DFT results

We ran DFT (PBEsol) on tetragonal SrCaNb₂O₆ in I4̄2m (remark: without LO-TO splitting) and found that its highest Γ-point phonon frequency is 739 cm-1.
We ran DFT (PBEsol) on Hg2Mg5CdTe8 in Pm and found that its electron effective mass is 0.07 m₀.
We ran DFT (PBEsol) on a (1 0 0) slab of tetragonal HfZrNb₂Sn₂ in I4mm (8.0 Å thick layer) and found that its surface energy γ is 2.13 J m-2.
We ran r2SCAN meta-GGA on a neutral Sn interstitial (Snᵢ) in orthorhombic SnSi₅ in Cmc2₁ (36 atoms/cell) and found that its electronic density of states near the Fermi level (within about 0.4 eV) is 0.173 states/eV per atom.
We ran DFT-LDA on rhombohedral Rb₂MoWBr₁₂ in R3̄m and found that its electronic density of states near the Fermi level (within about 0.4 eV) is 0.580 states/eV per atom, its spin polarisation near the Fermi level is 51.65 % and its largest single-site spin moment (m_max) is 1.135 μB.
We ran HISS on a neutral missing Mg atom (V(Mg)) in tetragonal MgY₂ScC in P4/mmm (40 atoms/cell) and found that its electronic density of states near the Fermi level (within about 0.4 eV) is 0.477 states/eV per atom.
We ran HSE03 on Sc6As2SeS3 in C2 and found that its atomic volume is 18.9 A^3/atom.
When hexagonal V₄GaSiN₂ in P6̄m2 is calculated with r2SCAN-L, the electronic density of states near the Fermi level (within about 0.4 eV) is 0.777 states/eV per atom.
We ran r2SCAN meta-GGA on a (101̄0) slab of rhombohedral La₄AsTe₃ in R3̄m (6.4 Å thick layer) and found that its surface energy γ is 0.96 J m-2.
We ran r2SCAN+rVV10 on neutral Mo on the Co site (Mo(Co)) in tetragonal Mo₂CoNi in I4/mmm (32-atom supercell, referenced to the pure elements) (remark: doubtful: it includes the strain energy of another functional's geometry) and found that its formation enthalpy is 0.60 eV.
When the (100) surface of Ba2Ag2CoO2Se2 in I4/mmm (4.0 Å film) is calculated with DFT (PBEsol), the surface energy γ is 0.74 J m-2.
We ran HSE06 hybrid DFT on a (0 1 0) slab of monoclinic MgCu₂In₂S₅ in Cm (3.9 Å thick layer) and found that its electron affinity is 3.74 eV.
When neutral Zn on the Ag site (Zn(Ag)) (site 2 of 3) in monoclinic SrAg₆Zn₆ in C2/m (26-atom supercell, referenced to the pure elements) is calculated with r2SCAN meta-GGA, the formation enthalpy is -0.03 eV.
We ran HSE06+D3(BJ) on As substituting for Se (As(Se)) (site 9 of 9) in monoclinic Ta₄MoSSe₉ in Cm (1 in every 27 substituted) and found that its ΔE_sub is 1.62 eV.
We ran AM05 on Zn substituting for Cu (Zn(Cu)) in trigonal Pd₇Cu₂ in P3̄1m (25% Zn doping) and found that its electronic density of states near the Fermi level (within about 0.4 eV) is 1.212 states/eV per atom.
We ran DFT (PBEsol) on a (1 0 0) slab of tetragonal LaRh₂P₂ in P4/nmm (10.4 Å thick layer) and found that its electronic density of states near the Fermi level (within about 0.2 eV) is 0.482 states/eV per atom.
When the (10-10) surface of RhTeS2 in R-3m (10.2 Å film) is calculated with HSE06 hybrid DFT (remark: doubtful: it includes the strain energy of another functional's geometry), the surface energy γ is 0.75 J m-2.
When a (001)-oriented film of NaP (roughly 10 Å in thickness, outermost Na sites occupied by Li) is calculated with HSE06 hybrid DFT, the electron affinity is 1.90 eV.
We ran r2SCAN meta-GGA on Mn substituting for Ru (Mn(Ru)) in cubic BaRu₄Sb₁₂ in Im3̄ (1 in every 8 substituted) and found that its lattice parameter a is 9.399 Å, its mean dopant-site bond length (CN = 6) is 2.726 Å and its change in average atomic volume is 0.671 %.
We ran HSE06 hybrid DFT on tetragonal Mg₂GeSnN₄ in I4̄ and found that its atomic volume is 12.7 A^3/atom.
We ran r2SCAN meta-GGA on fcc Ni and found that its lattice parameter a is 3.476 Å. Experiment gives it a = 3.52 Å.
When a (0 0 1) slab of monoclinic Au₅Ag₂ in C2/c (11.2 Å thick layer) is calculated with r2SCAN+SOC (remark: doubtful: it includes the strain energy of another functional's geometry), the surface energy γ is 1.10 J m-2.
When a (0 1 0) slab of monoclinic AuSn₃Sb in P2₁/c (6.7 Å thick layer) is calculated with r2SCAN meta-GGA, the electron work function is 4.35 eV.
When S substituting for Se (S(Se)) in monoclinic Y₆Te₃Se₂ in C2/m (1 in every 6 substituted) is calculated with r2SCAN meta-GGA, the lattice parameter a is 7.168 Å, the cell length b is 4.139 Å, the unit-cell edge length c is 20.91 Å, the mean dopant-site bond length (CN = 6) is 2.788 Å and the change in average atomic volume is -0.648 %.
We ran HSE06+D3(BJ) on As substituting for Se (As(Se)) in triclinic CaCu₂Sb₂O₄Se₂ in P1̄ (1 in every 8 substituted) (remark: doubtful: this method may have relaxed the cell to another structure than the given one) and found that its ΔE_sub is 1.11 eV.
When monoclinic ordered Mg₀.₁₂₅Zn₀.₈₇₅O in C2 is calculated with HSE06 hybrid DFT, the computed maximum gap around the Fermi energy is 2.708 eV and the computed occupied-unoccupied gap is 2.708 eV.
When a neutral missing Ca atom (V(Ca)) in rhombohedral CaIn₂TiO₆ in R3 (40 atoms/cell) is calculated with DFT (PBEsol), the M_tot per cell is 2 μB and the largest single-site spin moment (m_max) is 0.321 μB.
We ran PET-MAD-S 1.6 (machine-learned potential) on the (001) surface of NbAu2 in Cmcm (4.8 Å film) and found that its surface energy γ is 1.20 J m-2.
When a (1 0 1) slab of tetragonal ScTe₄ in P4/mcc (9.7 Å thick layer) is calculated with HSE06 hybrid DFT, the electron affinity is 4.73 eV.
We ran HSE06 hybrid DFT on cubic PtSbAs in P2₁3 (remark: doubtful: it includes the strain energy of another functional's geometry) and found that its formation energy is -0.65 eV per atom.
When a (110)-oriented film of MgMnAu₂ (roughly 9 Å in thickness, outermost Mg sites occupied by Zn) is calculated with r2SCAN meta-GGA, the largest single-site spin moment (m_max) is 4.511 μB.
When Sn2Si5GeC2 in Cm is calculated with DFT (PBEsol), the reflectivity at 589 nm is 53.64 %, the n(589 nm) is 4.123, the Im(ñ) at 589 nm is 3.054, the n(193 nm) is 1.200 and the Im(ñ) at 193 nm is 2.359.